Simulation summary

| Formula | Space group | Case | Functional | Result |
|---|---|---|---|---|
| tetragonal GaNi6Si | P4/mmm, no. 123 | +2% [110] uniaxial strain, lateral dimensions fixed | WC | near-Fermi-level density of states (DOS, window half-width ≈ 0.2 eV) 0.937 states/eV per atom |
| Mn2GaB | Pmn21 | - | LDA (VWN) | near-Fermi-level density of states (DOS, window half-width ≈ 0.2 eV) 0.764 states/eV per atom; spin polarization near the Fermi level 0.45 %; maximum site-projected spin moment 2.014 μB |